DFT results

[r2SCAN+rVV10] bare wurtzite ZnO(10-10), surface O atom (bonded to 2 Zn, and to Si of the adsorbate; level with the adsorbate-free surface's top heavy atom) beside reacted Si2H6 (split into H4Si2 (on O and Zn) and 2 × H (on Zn)), coverage 0.75 per nm² (remark: other products may be lower): d_min(O–Zn) = 2.02 Å, maximum O–Zn bond length = 2.04 Å, oxygen–silicon bond distance to the adsorbate = 1.66 Å